First-principles data

With r2SCAN meta-GGA, we obtain for an O atom (bonded to 2 In and 1 Zn; 2.41 Å from the defect) at an O vacancy holding two H (charge +2; as one H on metal and a hydroxyl; the missing O was bonded to 2 In and 1 Ga; nearest metals Ga at 1.7 Å, In at 2.0 Å, In at 2.3 Å, In at 3.6 Å and Zn at 4.6 Å) in amorphous InGaZnO4 of low density (4.75 g/cm³) (remark: not checked against measurements; a learned potential made the glass; without the cell's charged background, about 0.2 eV higher per unit of positive charge; with the core hole its sign may differ) an initial-state ΔBE(O 1s) vs. the O mean in the defect-free film of 0.51 eV and a change in the atom's initial-state O 1s binding energy on introducing the defect of 0.97 eV.